Calculations on a free pair of neutral sodium and lead atoms (lowest electronic state found, relative to the separated-atom limit) with scalar-relativistic PBE0 (remark: not checked against measurements) yield an interaction potential at an internuclear distance of 0.25 Å of 8606.0 eV, an interaction potential at an internuclear distance of 0.3 Å of 5537.0 eV, an interaction potential at an internuclear distance of 0.35 Å of 3744.1 eV, an interaction potential at an internuclear distance of 0.4 Å of 2627.6 eV, an interaction potential at an internuclear distance of 0.45 Å of 1886.8 eV and an interaction potential at an internuclear distance of 0.5 Å of 1376.5 eV. With scalar-relativistic Hartree-Fock, we obtain for a free pair of neutral aluminum and xenon atoms (lowest electronic state found, relative to the separated-atom limit) (remark: not checked against measurements) an interaction potential at an internuclear distance of 0.6 Å of 798.6 eV, an interaction potential at an internuclear distance of 0.7 Å of 493.6 eV, an interaction potential at an internuclear distance of 0.8 Å of 308.8 eV, an interaction potential at an internuclear distance of 0.9 Å of 200.7 eV, an interaction potential at an internuclear distance of 1 Å of 136.7 eV and an interaction potential at an internuclear distance of 1.1 Å of 96.82 eV. Calculations on a free pair of neutral lanthanum and tungsten atoms (lowest electronic state found, relative to the separated-atom limit) with scalar-relativistic r²SCAN (remark: not checked against measurements; r2SCAN's free La atom has a configuration that isn't the lowest in CCSD(T); lacks spin-orbit coupling, which matters here) yield an interaction potential at an internuclear distance of 1.1 Å of 192.1 eV, an interaction potential at an internuclear distance of 1.2 Å of 121.4 eV, an interaction potential at an internuclear distance of 1.3 Å of 76.32 eV, an interaction potential at an internuclear distance of 1.4 Å of 47.07 eV, an interaction potential at an internuclear distance of 1.5 Å of 28.04 eV and an interaction potential at an internuclear distance of 1.6 Å of 15.82 eV. Calculations on a free pair of neutral sulfur and xenon atoms (lowest electronic state found, relative to the separated-atom limit) with scalar-relativistic Hartree-Fock (remark: not checked against measurements) yield an interaction potential at an internuclear distance of 1.2 Å of 81.89 eV, an interaction potential at an internuclear distance of 1.3 Å of 56.03 eV, an interaction potential at an internuclear distance of 1.4 Å of 37.93 eV, an interaction potential at an internuclear distance of 1.5 Å of 25.50 eV, an interaction potential at an internuclear distance of 1.6 Å of 17.12 eV and an interaction potential at an internuclear distance of 1.8 Å of 7.869 eV. With scalar-relativistic ωB97M-V, we obtain for an isolated pair of neutral F and K atoms (lowest electronic state found, relative to the separate atoms) (remark: not checked against measurements) an interaction potential at an internuclear distance of 1.5 Å of 0.397 eV, an interaction potential at an internuclear distance of 1.6 Å of -1.720 eV and an interaction potential at an internuclear distance of 1.8 Å of -4.082 eV. With scalar-relativistic CCSD(T), we obtain for a free pair of neutral magnesium and antimony atoms (lowest electronic state found, relative to the separated-atom limit) (remark: not checked against measurements; less sure, as one determinant describes the pair poorly; the basis may hold a barely bound electron too tightly) an interaction potential at an internuclear distance of 0.4 Å of 2204.0 eV. Calculations on a free pair of neutral sodium and bismuth atoms (lowest electronic state found, relative to the separated-atom limit) with scalar-relativistic ωB97M-V (remark: not checked against measurements; lacks spin-orbit coupling, which matters here) yield an interaction potential at an internuclear distance of 1.5 Å of 16.50 eV, an interaction potential at an internuclear distance of 1.6 Å of 11.64 eV, an interaction potential at an internuclear distance of 1.8 Å of 5.819 eV, an interaction potential at an internuclear distance of 2 Å of 2.642 eV, an interaction potential at an internuclear distance of 2.2 Å of 0.670 eV and an interaction potential at an internuclear distance of 2.4 Å of -0.425 eV. With scalar-relativistic CCSD(T), we obtain for an isolated pair of neutral Te and Xe atoms (lowest electronic state found, relative to the separate atoms) (remark: not checked against measurements) an interaction potential at an internuclear distance of 2.4 Å of 2.001 eV, an interaction potential at an internuclear distance of 2.6 Å of 1.150 eV, an interaction potential at an internuclear distance of 2.8 Å of 0.866 eV, an interaction potential at an internuclear distance of 3 Å of 0.594 eV, an interaction potential at an internuclear distance of 3.25 Å of 0.250 eV and an interaction potential at an internuclear distance of 3.5 Å of 0.091 eV. Calculations on an isolated pair of neutral Fe and Mo atoms (lowest electronic state found, relative to the separate atoms) with scalar-relativistic LDA (remark: not checked against measurements) yield an interaction potential at an internuclear distance of 0.6 Å of 971.0 eV, an interaction potential at an internuclear distance of 0.7 Å of 522.6 eV, an interaction potential at an internuclear distance of 0.8 Å of 286.5 eV, an interaction potential at an internuclear distance of 0.9 Å of 162.1 eV, an interaction potential at an internuclear distance of 1 Å of 92.89 eV and an interaction potential at an internuclear distance of 1.1 Å of 52.37 eV. Calculations on a free pair of neutral nitrogen and molybdenum atoms (lowest electronic state found, relative to the separated-atom limit) with scalar-relativistic ωB97M-V (remark: not checked against measurements) yield an interaction potential at an internuclear distance of 0.45 Å of 823.6 eV, an interaction potential at an internuclear distance of 0.5 Å of 611.7 eV, an interaction potential at an internuclear distance of 0.6 Å of 349.0 eV, an interaction potential at an internuclear distance of 0.7 Å of 199.1 eV, an interaction potential at an internuclear distance of 0.8 Å of 110.3 eV and an interaction potential at an internuclear distance of 0.9 Å of 59.82 eV. Calculations on a free pair of neutral titanium and molybdenum atoms (lowest electronic state found, relative to the separated-atom limit) with scalar-relativistic MP2 (remark: not checked against measurements) yield an interaction potential at an internuclear distance of 0.8 Å of 296.8 eV, an interaction potential at an internuclear distance of 0.9 Å of 170.2 eV, an interaction potential at an internuclear distance of 1 Å of 98.80 eV, an interaction potential at an internuclear distance of 1.1 Å of 56.74 eV and an interaction potential at an internuclear distance of 2 Å of -0.610 eV. With scalar-relativistic PBE0, we obtain for a free pair of neutral hydrogen and lithium atoms (lowest electronic state found, relative to the separated-atom limit) (remark: not checked against measurements) an interaction potential at an internuclear distance of 0.05 Å of 691.8 eV, an interaction potential at an internuclear distance of 0.07 Å of 451.5 eV, an interaction potential at an internuclear distance of 0.1 Å of 277.0 eV, an interaction potential at an internuclear distance of 0.125 Å of 199.6 eV, an interaction potential at an internuclear distance of 0.15 Å of 150.7 eV and an interaction potential at an internuclear distance of 0.2 Å of 94.66 eV. With scalar-relativistic MP2, we obtain for a free pair of neutral arsenic and osmium atoms (lowest electronic state found, relative to the separated-atom limit) (remark: not checked against measurements; lacks spin-orbit coupling, which matters here) an interaction potential at an internuclear distance of 1.6 Å of 7.365 eV, an interaction potential at an internuclear distance of 1.8 Å of -0.094 eV and an interaction potential at an internuclear distance of 2 Å of -2.963 eV. Calculations on a free pair of neutral iron and selenium atoms (lowest electronic state found, relative to the separated-atom limit) with scalar-relativistic PBE0 (remark: not checked against measurements) yield an interaction potential at an internuclear distance of 0.6 Å of 791.1 eV, an interaction potential at an internuclear distance of 0.7 Å of 468.6 eV, an interaction potential at an internuclear distance of 0.8 Å of 281.0 eV, an interaction potential at an internuclear distance of 0.9 Å of 169.7 eV, an interaction potential at an internuclear distance of 1 Å of 102.5 eV and an interaction potential at an internuclear distance of 1.1 Å of 63.52 eV. Calculations on a free pair of neutral copper and rhodium atoms (lowest electronic state found, relative to the separated-atom limit) with scalar-relativistic r²SCAN (remark: not checked against measurements) yield an interaction potential at an internuclear distance of 2.2 Å of -2.213 eV. Calculations on an isolated pair of neutral Al atoms (lowest electronic state found, relative to the separate atoms) with scalar-relativistic r²SCAN (remark: not checked against measurements) yield an interaction potential at an internuclear distance of 0.8 Å of 105.3 eV, an interaction potential at an internuclear distance of 0.9 Å of 68.43 eV, an interaction potential at an internuclear distance of 1 Å of 46.64 eV, an interaction potential at an internuclear distance of 1.1 Å of 33.01 eV, an interaction potential at an internuclear distance of 1.2 Å of 23.93 eV and an interaction potential at an internuclear distance of 1.3 Å of 17.50 eV. Calculations on a free pair of neutral helium and thallium atoms (lowest electronic state found, relative to the separated-atom limit) with scalar-relativistic PBE0 (remark: not checked against measurements) yield an interaction potential at an internuclear distance of 0.35 Å of 750.0 eV, an interaction potential at an internuclear distance of 0.4 Å of 531.5 eV, an interaction potential at an internuclear distance of 0.45 Å of 384.5 eV and an interaction potential at an internuclear distance of 0.5 Å of 283.8 eV. Calculations on a free pair of neutral aluminum and potassium atoms (lowest electronic state found, relative to the separated-atom limit) with scalar-relativistic Hartree-Fock (remark: not checked against measurements) yield an interaction potential at an internuclear distance of 0.9 Å of 116.3 eV, an interaction potential at an internuclear distance of 1 Å of 82.71 eV, an interaction potential at an internuclear distance of 1.1 Å of 57.20 eV, an interaction potential at an internuclear distance of 1.2 Å of 39.38 eV, an interaction potential at an internuclear distance of 1.3 Å of 27.36 eV and an interaction potential at an internuclear distance of 1.4 Å of 19.34 eV. Calculations on a free pair of neutral neon and ruthenium atoms (lowest electronic state found, relative to the separated-atom limit) with scalar-relativistic Hartree-Fock (remark: not checked against measurements) yield an interaction potential at an internuclear distance of 1.1 Å of 47.37 eV, an interaction potential at an internuclear distance of 1.2 Å of 31.45 eV, an interaction potential at an internuclear distance of 1.3 Å of 21.15 eV, an interaction potential at an internuclear distance of 1.4 Å of 14.24 eV, an interaction potential at an internuclear distance of 1.5 Å of 9.688 eV and an interaction potential at an internuclear distance of 1.6 Å of 6.601 eV. Calculations on a free pair of neutral calcium and gallium atoms (lowest electronic state found, relative to the separated-atom limit) with scalar-relativistic PBE0 (remark: not checked against measurements) yield an interaction potential at an internuclear distance of 0.5 Å of 1146.9 eV, an interaction potential at an internuclear distance of 0.6 Å of 612.9 eV, an interaction potential at an internuclear distance of 0.7 Å of 357.4 eV, an interaction potential at an internuclear distance of 0.8 Å of 224.3 eV, an interaction potential at an internuclear distance of 0.9 Å of 147.2 eV and an interaction potential at an internuclear distance of 1 Å of 98.30 eV. Calculations on a free pair of neutral lithium and vanadium atoms (lowest electronic state found, relative to the separated-atom limit) with scalar-relativistic LDA (remark: not checked against measurements) yield an interaction potential at an internuclear distance of 0.3 Å of 691.6 eV, an interaction potential at an internuclear distance of 0.35 Å of 472.9 eV, an interaction potential at an internuclear distance of 0.4 Å of 333.6 eV, an interaction potential at an internuclear distance of 0.45 Å of 242.6 eV, an interaction potential at an internuclear distance of 0.5 Å of 181.3 eV and an interaction potential at an internuclear distance of 0.6 Å of 108.0 eV. Calculations on a free pair of neutral helium and lanthanum atoms (lowest electronic state found, relative to the separated-atom limit) with scalar-relativistic MP2 (remark: not checked against measurements) yield an interaction potential at an internuclear distance of 0.35 Å of 672.2 eV, an interaction potential at an internuclear distance of 0.4 Å of 487.9 eV, an interaction potential at an internuclear distance of 0.45 Å of 365.8 eV, an interaction potential at an internuclear distance of 0.5 Å of 280.2 eV, an interaction potential at an internuclear distance of 0.6 Å of 169.5 eV and an interaction potential at an internuclear distance of 0.7 Å of 104.8 eV. Calculations on an isolated pair of neutral La and Hf atoms (lowest electronic state found, relative to the separate atoms) with scalar-relativistic MP2 (remark: not checked against measurements; lacks spin-orbit coupling, which matters here) yield an interaction potential at an internuclear distance of 1.1 Å of 191.4 eV, an interaction potential at an internuclear distance of 1.2 Å of 124.1 eV, an interaction potential at an internuclear distance of 1.3 Å of 81.16 eV, an interaction potential at an internuclear distance of 1.4 Å of 52.68 eV, an interaction potential at an internuclear distance of 1.5 Å of 33.95 eV and an interaction potential at an internuclear distance of 1.6 Å of 21.32 eV. Calculations on a free pair of neutral gallium and osmium atoms (lowest electronic state found, relative to the separated-atom limit) with scalar-relativistic r²SCAN (remark: not checked against measurements) yield an interaction potential at an internuclear distance of 0.35 Å of 8167.3 eV, an interaction potential at an internuclear distance of 0.4 Å of 5543.1 eV, an interaction potential at an internuclear distance of 0.45 Å of 3896.2 eV, an interaction potential at an internuclear distance of 0.5 Å of 2800.3 eV, an interaction potential at an internuclear distance of 0.6 Å of 1471.2 eV and an interaction potential at an internuclear distance of 0.7 Å of 802.3 eV.